Calculated properties

Formula  Symmetry  System  Method  Remark  Result
ZnInGaO4  R3m  Sr on In's site, ordered model, charge -1, no free-carrier scattering, 1e20 defects/cm³  HSE06 (partly with r2SCAN force constants) + T-matrix and Boltzmann transport  the same calculation in r2SCAN missed its lab check on dopants that give free carriers; the real, disordered material conducts heat much less well  mean phonon-defect scattering rate from the mass change alone (0.5 THz) 0.00084 ns⁻¹; mean phonon-defect scattering rate from the mass change alone (1 THz) 0.013 ns⁻¹; mean phonon-defect scattering rate from the mass change alone (1.5 THz) 0.074 ns⁻¹; mean phonon-defect scattering rate from the mass change alone (2 THz) 0.20 ns⁻¹; mean phonon-defect scattering rate from the mass change alone (3 THz) 9.7 ns⁻¹; mean phonon-defect scattering rate from the mass change alone (4 THz) 4.6 ns⁻¹
amorphous Si2N2O with 1.7 NH2, 3.4 OH and 3.4 NH per nm², after adsorbing 3.4 HF per nm²  -  1.18 nm² cell  HSE06//r2SCAN+rVV10  a rebuilt layer, which a real surface needn't reach; one patch of a glass that a learned potential made; the starting surface has a lower form  shift of the vacuum level from the unmodified surface (against the potential deep in the slab) -0.19 eV
F on O's site in amorphous In-Zn oxide (In:Zn = 1:2)  -  -  HSE06 hybrid DFT  a learned potential made the glass; not checked against measurements; a lower hop is often missed; one hop doesn't show how mobile it is  standard deviation over sites of the lowest single-hop barrier (charge +1, F moves to another place) 0.70 eV
the reaction WO2Cl2* → WOCl2* + O* on Si-terminated tetragonal WSi2(112) precovered with 4.0 N(CH3)2 per nm²  -  1.24 nm² cell  harmonic transition-state theory on RPBE//rev-vdW-DF2  the surface itself rearranges; the layer rearranges into a higher form than its reference, and a lower one may exist; may be too fast, as any rise to the separated fragments isn't counted; the reactant is unbound in this method, so this means little  log10 of the forward rate constant in s⁻¹ (200 °C) 3.9; log10 of the forward rate constant in s⁻¹ (300 °C) 5.5; log10 of the forward rate constant in s⁻¹ (400 °C) 6.6
interstitial Ta solute atom in hydrogen-containing amorphous silicon nitride (SiN:H, 20% H)  -  charge state q = +1, lowest-energy site per supercell, averaged over supercells  r2SCAN meta-GGA  the glass is a bond-switching model  Bader charge of Ta 2.44 e; net spin moment 0.0 μB
cubic SrTiO<sub>3</sub> (Pm-3m) with Ta at 3.7% of the Ti positions and a dopant density of 6.2 × 10²⁰ /cm³  -  periodic dopants in the neutral charge state, lattice vectors of the r2SCAN-relaxed undoped host, spin-orbit effects omitted  LAK on r2SCAN geometries  the same calculation in HSE06 missed its lab check; forms that distort the whole host were lower  theoretical change in the band gap (undoped host with as many electrons in jellium) 0.053 eV; optical effective mass (undoped host with as many electrons in jellium) 0.750 m_e; unscreened plasma energy (undoped host with as many electrons in jellium) 1.07 eV
W at the Σ9 (221)[1-10] symmetric tilt grain boundary in fcc Ir  -  1.13 solute atoms per nm²  RPBE  the same calculation in r2SCAN missed its lab check  segregation energy from its most stable site in bulk Ir (negative if bound) (most stable site) -0.19 eV
HF<sub>2</sub>⁻ attack on the SiH(OH)-SiH<sub>2</sub> Si-Si bond of the ring SiH(OH)(SiH<sub>2</sub>)<sub>5</sub> in water (cluster model of amorphous Si)  -  3 additional explicit H₂O, etchant at 1 mol L⁻¹, associative reaction path  ωB97M-V/C-PCM//B3LYP-D4  this method missed its lab check; the change with temperature is unreliable  log10 of the Eyring rate per bond in s⁻¹ (80 °C, 1 mol/L of etchant) 3.7